{"formula": "intermetallic ScNbNi2Sn2", "sg": "Pmn2_1", "xc": "r2SCAN", "nearest neighbours (Nb–Ni) [Å]": 2.45, "nearest neighbours (Ni–Sn) [Å]": 2.55, "nearest neighbours (Sc–Ni) [Å]": 2.63}
{"formula": "Yb3Ni6Si2", "sg": "Im-3m", "xc": "r2SCAN", "volume [Å³ per atom]": 15}
{"formula": "intermetallic NbCo5", "sg": "F-43m", "xc": "r2SCAN", "site moments (Nb) [μB]": -0.52}
{"formula": "holmium nickel indium germanide Ho4Ni2InGe4", "sg": "C2/m", "xc": "r2SCAN", "mean Bader basin volume (Ho) [Å³]": 16.6, "mean Bader basin volume (Ni) [Å³]": 15.3, "mean Bader basin volume (In) [Å³]": 27.1, "mean Bader basin volume (Ge) [Å³]": 22.3}
{"formula": "Sc6Ir2In", "sg": "Immm", "xc": "r2SCAN", "width of hyperbolic range [eV]": 0.00, "mean interband ε2 from 800 to 2500 nm": 38}
{"formula": "V6O5F19", "sg": "P1", "xc": "r²SCAN+U+rVV10 shifted to the HSE06 gap", "onset of direct absorption at 1 per μm [eV]": 3.60, "calculated onset above band gap [eV]": 0.06, "onset of direct absorption at 10 per μm [eV]": 5.43, "direct absorption at 589 nm [per μm]": 0.00, "efficiency of an ideal solar cell 0.5 μm thick by direct absorption [%]": 0.7}
{"formula": "lithium tantalum niobium selenide Li2TaNbSe4", "sg": "P-6m2", "xc": "r2SCAN", "volume [Å³ per atom]": 18}
{"formula": "lead plutonium vanadium oxide PbPuV2O8", "sg": "C2/m", "xc": "r²SCAN shifted to the HSE06 gap", "refractive index at long wavelengths": 2.04, "electronic permittivity": 4.17, "refractive index at 589 nm": 2.11, "birefringence at long wavelengths": 0.101, "birefringence at 589 nm": 0.107, "Abbe number": 20}
{"formula": "Fr3AgF4", "sg": "Immm", "xc": "r2SCAN", "electron mass (along c) [m_e]": 0.40, "electron mass (along b) [m_e]": 0.45, "electron mass (along a) [m_e]": 0.68}
{"formula": "KTm2Cu3Se5", "sg": "Cmcm", "xc": "r2SCAN", "remark": "4f levels left out", "gap slope with pressure [meV/GPa]": -50.2, "calculated gap slope with log volume [eV]": 2.61, "calculated least direct gap slope with log volume [eV]": 2.16, "hydrostatic bulk modulus [GPa]": 52.0}
{"formula": "K2WBr2Cl4", "sg": "I4/m", "xc": "r²SCAN+U+rVV10", "sizes of spin moments (with spin-orbit coupling, W) [μB]": 1.23}
{"formula": "lithium barium scandium telluride LiBaScTe3", "sg": "Cmcm", "xc": "r²SCAN+rVV10", "energy of formation [eV per atom]": -1.6}